Calculated properties

With rev-vdW-DF2//r²SCAN+rVV10, we obtain for Mo(CO)6 adsorbed on dehydrated a-SiO2 (1.4 free OH nm⁻², strained and exposed Si) (in-plane cell area 1.45 nm²) (remark: not checked against measurements; one patch of a glass that a learned potential made; the slab has a lower form) an adsorption energy for molecular (undissociated) adsorption, negative if favourable of -0.52 eV.